Simulation summary

DD-r²SCAN run on monoclinic HfO2 (P21/c), interstitial Ru, net spin 1 μB at charge +1 and 0 μB at charge 0 (remark: such barriers missed their lab check, and real ones can be far lower) finished: classical electron trapping barrier from configuration-coordinate potential energy curves, defect charge +1 before capture = 0.38 eV, Marcus barrier for conduction-band electron capture by the +1 charge state = 0.35 eV